DFT results

Formula & Symmetry & Case & Theory & Result & observed \\
\hline
VS & Pnma & no spin & r²SCAN & ρ_calc 5.10 g/cc; energy of cohesion 4.85 eV atom⁻¹; D(EF) 0.897 per eV per atom & VS (phase not stated): density = 4.89 g/cm³ \\
GeIr2O7 & #113 & - & r2SCAN+rVV10 & enthalpy of formation -1.1 eV atom⁻¹ & - \\
RhSbSe & #198 & - & r2SCAN+rVV10 & enthalpy of formation -0.7 eV atom⁻¹ & - \\
Ti4Cr2AlSn & #47 & - & r²SCAN & mean atomic volume 17 Å^3/atom & - \\